Crystal, Symmetry, Theory, Volume [Å³ per atom]
ordered PtGe0.5Si0.5, "P4mm, no. 99", PBE, 16